Computed values

Formula; System; Theory; Remark; Δn_s in the atomic sphere relative to the same atom without the defect
amorphous InGaZnO4; "In atom (with a share of the trapped electrons; neighbours O at 2.09, 2.21, 2.28 and 2.36 Å; nearest metal Zn at 2.52 Å; 2.92 Å from the defect) at interstitial H (charge -1; as a hydroxyl; nearest metals Zn at 2.6 Å, Ga at 2.7 Å, In at 2.7 Å, Zn at 2.8 Å and Ga at 2.8 Å)"; DFT (r2SCAN); "a learned potential made the glass; metals trap two of the electrons, and in HSE06 such forms are almost never as stable as charge +1"; 0.16